compound & system & functional & remark & silicon 2p3/2 ionisation energy referred to the adsorbate-free surface's vacuum level after calibration against a single measured line [eV] & Si 2p3/2 CLS relative to the substrate component [eV] \\
\hline
F–Si(100)(2×1) with one Si–F bond per dimer atom & surface Si atom (bonded to F and 2 Si, and to O of the adsorbate; 1.4 Å below the adsorbate-free surface's top heavy atom; Si-F 1.61 Å, Si-Si 2.35 Å, Si-adsorbate O 1.65 Å) beside reacted H2O2 (split into 2 × OH (on Si)), coverage = 0.85/nm2 & HSE06 ΔSCF on r2SCAN+rVV10 geometries & other products may be lower & 107.87 & 2.15 \\
amorphous SiO$_{2}$ with a surface OH density of 4.1 nm⁻² & surface Si atom (bonded to 3 O, and to O of the adsorbate; 3.5 Å below the adsorbate-free surface's top heavy atom) beside reacted HCHO (inserted into a surface Si-O bond), coverage = 0.69/nm2 & HSE06 ΔSCF on r2SCAN+rVV10 geometries & its lab check passed, but had no case like this; one small patch, and a learned potential made the glass; the surface is metastable, as it has a lower form; other products may be lower & 108.87 & -0.04 \\